DFT results

- Ga2CS in R3m, neutral Ga interstitial, 28-atom cell, from the pure elements: SCAN (remark: doubtful: it includes the strain energy of another functional's geometry) formation energy E_f 4.7 eV
- (0001)-oriented ordered Si0.5Ge0.5 surface in R-3m, 12.9 Å thick hydrogen-passivated film: SevenNet-l3i5 (machine-learned potential) surface energy γ relative to the bulk crystal and gas-phase H2 0.256 J/m²
- Zn3Cd2S3Se2 in Cm: DFT (PBE) volume per atom 24 Å³/atom
- SnHfGe2O8 in P2: r2SCAN meta-GGA average distance between Ge and its 6 nearest neighbours 1.931 Å, average distance between Hf and its 6 nearest neighbours 2.062 Å